DFT results

When the PrGeO(10-11) surface in R-3m is calculated with r2SCAN+rVV10 (remark: may be polar), the E$_{surf}$ is 1.15 J m-2.
We ran r2SCAN on the PtLuSi(101) surface in Pnma and found that its E$_{surf}$ is 1.43 J m-2.
When the (112) surface of AgSn2Se3 in Immm is calculated with r2SCAN+rVV10, the E$_{surf}$ is 0.46 J m-2.
When the ZnLa$_{2}$O$_{4}$(100) surface in Cmce is calculated with r2SCAN, the E$_{surf}$ is 0.92 J m-2.
When the (110) surface of layered perovskite Sr2MoO4 in I4/mmm is calculated with r2SCAN, the E$_{surf}$ is 1.10 J m-2.
When the Ir$_{2}$BrCl$_{5}$(001) surface in Cm is calculated with r2SCAN, the E$_{surf}$ is 0.03 J m-2.
When the Zn$_{3}$Hf$_{2}$(001) surface in I4/mmm is calculated with r2SCAN, the E$_{surf}$ is 1.25 J m-2.
When the Na$_{4}$Ge$_{2}$Te$_{5}$(001) surface in P-1 is calculated with r2SCAN, the E$_{surf}$ is 0.23 J m-2.
We ran r2SCAN on the In$_{8}$NiSc$_{2}$(001) surface in P4/mmm (without spin polarization) and found that its E$_{surf}$ is 0.77 J m-2.
When the trirutile-type Ta$_{2}$NiO$_{6}$(100) surface is calculated with r2SCAN+U, the E$_{surf}$ is 1.34 J m-2.
We ran r2SCAN on the Sn$_{2}$GaLiSe$_{6}$(110) surface in Cc (remark: perhaps lowered by a distortion) and found that its E$_{surf}$ is 0.20 J m-2.
When the AgPtCa$_{2}$(10-1) surface in P2$_{1}$/m is calculated with r2SCAN, the E$_{surf}$ is 0.73 J m-2.
We ran r2SCAN+rVV10 on the C$_{6}$O$_{2}$N$_{4}$F$_{6}$(11-1) surface in P2$_{1}$/c and found that its E$_{surf}$ is 0.12 J m-2.
We ran r2SCAN on the CsCl-type CoSc(110) surface and found that its E$_{surf}$ is 1.98 J m-2.
We ran r2SCAN on the ScBiO$_{4}$(101) surface in P2/c and found that its E$_{surf}$ is 1.06 J m-2.
When the InLaO(100) surface in P4/nmm is calculated with r2SCAN, the E$_{surf}$ is 0.66 J m-2.